Simulation summary

Task: estimate the r2SCAN meta-GGA result for tetragonal potassium hyperoxide.
Answer: cohesive energy (E$_{c}$) 3.12 eV atom⁻¹

Task: estimate the HSE06 hybrid DFT result for pyrite-type rhodium diselenide.
Answer: μ$_{spin}$(Rh) 0.69 μ_B